DFT results

When Y6In5Sn in Immm is calculated with r²SCAN, the resistivity × MFP, worst axis is 24.1 ×10⁻¹⁶ Ω m².

When NdFe4B4 in P42/n, no. 86 is calculated with r²SCAN, the resistivity × MFP, worst axis is 50.6 ×10⁻¹⁶ Ω m².